Calculated properties

| formula | space group | system | theory | remark | calculated band gap [eV] |
|---|---|---|---|---|---|
| kaolinite (H4Al2Si2O9) | - | 2D form, 1 layer | HSE06+D3 | - | 5.83 |
| monoclinic VNb2Se4(010) surface | #12 | 8.6 Å film | HSE06 | not the ground state | 0.00 |
| triclinic CoFe2Ni3 | #1 | - | r2SCAN | - | 0.00 |
| Y3NiZn2 | P2/m | - | HSE06 | - | 0.00 |